clean C54 TiSi2(001) surface, In atom (in C2H6In; bonded to 2 C, and to 2 Si and 2 Ti of the surface) of reacted InMe3 (split into C2H6In (on Si and Ti) and CH3 (on Si)), surface coverage 0.64 nm⁻²; r2SCAN on r2SCAN+rVV10 geometries (remark: the thin slab distorts; the surface is metastable, as it has a lower form; other products may be lower); Bader charge of In (ground state): 0.71 e; Bader charge of In (with the core hole, counting its charge): 0.74 e; adsorbate's gain of Bader electrons with the core hole (which overstates the charge transfer): 0.92
one additional In atom in an amorphous SiO2 network carrying one OH group per six Si atoms, charge state q = +2, lowest-energy site per supercell, averaged over supercells; DFT (r2SCAN) (remark: the glass is a bond-switching model); Bader charge of In: 1.51 e; net spin moment: 1 μB
In adatom on free-standing DV-graphene, at its adsorption site; r2SCAN+rVV10; Bader charge of In: 0.69 e; Hirshfeld moment of In: 0.00 μB; net spin moment: 0 μB; shortest In-C distance: 2.76 Å
interstitial In atom in borosilicate glass with a B:Si ratio of 4:15, charge state q = +3, lowest-energy site per supercell, averaged over supercells; DFT (r2SCAN) (remark: the glass is a bond-switching model); Bader charge of In: 2.07 e; net spin moment: 0 μB
IGZO (No. 10), indium–oxygen divacancy, Ga and Zn ordered in rows, charge -1, on the O site with 1 Zn at 1.98 Å and 3 In at 2.15 to 2.17 Å and the In site with 6 O at 2.15 to 2.21 Å, atom: In with 5 O at 2.08 to 2.23 Å, 2.4 Å from the defect; DFT (r2SCAN); Bader charge of In (ground state): 1.87 e; change in the Bader charge of In (from the perfect crystal): -0.07 e
monoclinic HfO2 (P21/c), In on Hf's site next to a vacancy of O, charge -1, on the O site with 3 Hf at 2.04 to 2.14 Å, atom: In with 4 O at 2.18 to 2.45 Å, part of the defect; DFT (r2SCAN); Bader charge of In (ground state): 0.95 e
bixbyite In2O3 (Ia-3), Hf on In's site next to interstitial O, charge +1, on the In site with 6 O at 2.13 to 2.23 Å; DFT (r2SCAN); Bader charge of In (one atom 3.6 Å from the defect's centre): 1.95 e; Bader charge of In (one atom 3.9 Å from the defect's centre): 1.94 e; Bader charge of O (one atom 4.0 Å from the defect's centre): -1.28 e; Bader charge of O (one atom 5.2 Å from the defect's centre): -1.27 e
hydroxylated α-Al2O3(0001), with 15.3 bridging OH per nm², In atom (bonded to 3 C, and to O of the surface) of intact adsorbed InMe3, coverage 0.73 per nm²; r2SCAN on r2SCAN+rVV10 geometries; Bader charge of In (ground state): 1.29 e; Bader charge of In (with the core hole, counting its charge): 1.65 e; adsorbate's gain of Bader electrons with the core hole (which overstates the charge transfer): 0.13
an extra In atom in amorphous InGaZnO4, charge +3, mean over cells; DFT (r2SCAN) (remark: a learned potential made the glass); Bader charge of In (at the transition state of migration): 1.93 e; net spin moment (at the transition state of migration): 0 μB; distance from In to its nearest atom (at the transition state of migration): 2.06 Å; strain energy of the glass (at the transition state of migration): 6.89 eV
one In atom on suspended single-layer 1H-WSe2 containing one W vacancy, adsorption minimum, atom coming from beneath the sheet; r2SCAN+rVV10; Bader charge of In: 0.63 e; Hirshfeld moment of In: 0.01 μB; net spin moment: 1 μB; shortest In-Se distance: 2.86 Å
zinc-blende InP (F-43m), O on P's site, charge +1, atom: In with 1 O at 2.34 Å and 3 P at 2.57 Å, 2.3 Å from the defect; DFT (r2SCAN); Bader charge of In (ground state): 0.95 e; change in the Bader charge of In (from the perfect crystal): 0.13 e
single In interstitial in bond-switching amorphous SiO2 of ordinary density, net charge +1, mean of the cells; DFT (r2SCAN) (remark: the glass is a bond-switching model); Bader charge of In (at the transition state of migration): 0.90 e; net spin moment (at the transition state of migration): 0 μB; distance from In to its nearest atom (at the transition state of migration): 2.54 Å; strain energy of the glass (at the transition state of migration): 0.54 eV
silicon carbide (No. 216), In substituting for Si at an intrinsic stacking fault (ISF) on (111), net charge -1 e; r2SCAN (VASP); Bader charge of In (on the site nearest the fault plane): 1.2 e; shortest In-C distance (on the site nearest the fault plane): 2.125 Å; displacement of In off its site (on the site nearest the fault plane): 0.01 Å; Bader charge of In (far from the fault): 1.2 e; shortest In-C distance (far from the fault): 2.122 Å; displacement of In off its site (far from the fault): 0.00 Å
In atom inserted into amorphous Al3O3N, net charge +1, mean of the cells; DFT (r2SCAN) (remark: a learned potential made the glass); Bader charge of In (at the start of migration): 0.74 e; net spin moment (at the start of migration): 0 μB; distance from In to its nearest atom (at the start of migration): 2.26 Å; strain energy of the glass (at the start of migration): 2.27 eV
additional In atom in carbon-doped oxide (SiCOH) with one methyl per Si atom, charge state q = +2, lowest-energy site per supercell, averaged over supercells; DFT (r2SCAN) (remark: the glass is a bond-switching model); Bader charge of In: 1.46 e; net spin moment: 1 μB
interstitial In in fluorinated silica glass (SiOF) containing 7% F, charge state q = +1, lowest-energy site per supercell, averaged over supercells; DFT (r2SCAN) (remark: the glass is a bond-switching model); Bader charge of In: 0.95 e; net spin moment: 0 μB
bare Ru(0001), In atom (in CH3In; bonded to C, and to 3 Ru of the surface) of reacted InMe3 (split into CH3In (on Ru) and 2 × CH3 (on Ru)), coverage 0.99 per nm²; r2SCAN on r2SCAN+rVV10 geometries (remark: other products may be lower); Bader charge of In (ground state): 0.67 e; Bader charge of In (with the core hole, counting its charge): 0.59 e; adsorbate's gain of Bader electrons with the core hole (which overstates the charge transfer): 1.06
boron nitride (No. 216), In substituting for B at an intrinsic stacking fault (ISF) on (111), net charge 0 e; DFT (r2SCAN); Bader charge of In (on the site nearest the fault plane): 1.70 e; distance from In to its nearest atom (on the site nearest the fault plane): 1.915 Å; Bader charge of In (far from the fault): 1.68 e; distance from In to its nearest atom (far from the fault): 1.913 Å; relaxation volume (far from the fault): 15.9 Å³
single In atom on freestanding monolayer h-BN with one N vacancy, deposited from above, final relaxed position; r2SCAN+rVV10; Bader charge of In: 0.37 e; Hirshfeld moment of In: 0.00 μB; net spin moment: 0 μB; shortest In-B distance: 2.50 Å
bare Mo(110), In atom (in C2H6In; bonded to 2 C, and to 4 Mo of the surface) of the adsorbed product of the step InMe3 → InMe2* + Me*, coverage 0.89 per nm²; r2SCAN on r2SCAN+rVV10 geometries (remark: the product may have lower forms); Bader charge of In (ground state): 0.53 e; Bader charge of In (with the core hole, counting its charge): 0.49 e; adsorbate's gain of Bader electrons with the core hole (which overstates the charge transfer): 1.02
Cu (Fm-3m), In on Cu's site at the coherent twin boundary on (111); DFT (r2SCAN); Bader charge of In (on the site nearest the fault plane): 0.42 e; distance from In to its nearest atom (on the site nearest the fault plane): 2.603 Å; Bader charge of In (far from the fault): 0.42 e; distance from In to its nearest atom (far from the fault): 2.602 Å; relaxation volume (far from the fault): 9.8 Å³
gold (No. 225), brittle cleavage along a (111) sheet of In solutes occupying Au lattice sites, 3.39 In atoms/nm² (1 per 4 primitive surface cells), charge-neutral supercell, cleaved between atomic layers 2.38 Å apart, In on the relaxed cleavage surface; DFT (r2SCAN); Bader charge of In: 0.77 e; shortest In-Au distance: 2.926 Å; height of In above the outermost host atom: 0.23 Å
aluminum (No. 225), brittle cleavage along a (111) sheet of In solutes occupying Al lattice sites, Γ_In = 3.63 nm⁻² (1 per 4 primitive 2D cells), cell charge q = 0, cleavage between atomic planes spaced by 2.30 Å, pre-cleavage state with In in the host; DFT (r2SCAN); Bader charge of In: -0.88 e; shortest In-Al distance: 2.82 Å; expansion normal to the sheet: 0.19 Å
dimerized Si(100) (2×1) with a monolayer of H, one on each dimer atom, In atom (in Cl3In; bonded to 3 Cl, and to Si of the surface) of reacted InCl3 (inserted into a surface Si-Si bond), surface coverage 0.85 nm⁻²; r2SCAN on r2SCAN+rVV10 geometries (remark: other products may be lower); Bader charge of In (ground state): 1.17 e; Bader charge of In (with the core hole, counting its charge): 1.36 e; adsorbate's gain of Bader electrons with the core hole (which overstates the charge transfer): 0.52